kappa-Al<sub>2</sub>O<sub>3</sub> by r²SCAN → ratio of bulk modulus to shear modulus 1.91, longitudinal speed of sound 10.0 km s⁻¹, shear wave velocity 5.57 km s⁻¹, average sound speed v<sub>avg</sub> 6.20 km s⁻¹, θ<sub>D</sub> 888 K, minimum lattice contribution to the thermal conductivity 2.7 W m-1 K-1 [observed: Al2O3 (R-3c): transverse speed of sound = 6.4 km/s (ceramic, 298 K, density 3.90 g/cm3); Al2O3 (phase not stated): longitudinal speed of sound = 10.9 km/s, Debye temperature = 1000 K (single crystal, approximate value)]